Simulation summary

With DFT-HSE06, we obtain for interstitial H (charge 0; as H on metal; nearest metals Zn at 1.7 Å, Ga at 2.2 Å, Ga at 2.7 Å, In at 2.9 Å and Zn at 3.2 Å) in amorphous InGaZnO4 generated with a cooling rate of 3 K/ps (remark: not checked against measurements; a learned potential made the glass) an energy relative to the mean of the two neighbouring charge states (positive if this form is never stable, counting only the hydride at -1) of 2.11 eV.